Computed values

Compound	Space group	System	Functional	Largest spin moment on one atom [μB]
nickel metavanadate (NiV2O6)	No. 2	+2% uniaxial strain along [001]	PBEsol0	1.643
Li3Mn4NiO8	C2/m	-	PBE+U	4.400